formula & case & theory & remark & Co 2p3/2 binding energy (referenced to the Fermi level, calibrated to one measured line) [eV] \\
\hline
Co(0001) (clean surface) & surface Co atom (bonded to 12 Co; 1.9 Å below the surface's top heavy atom; one of 16 alike) & r2SCAN ΔSCF on r2SCAN+rVV10 geometries & its calibration, in a metal, may not carry over; about the mean of a spin-split line & 778.47 \\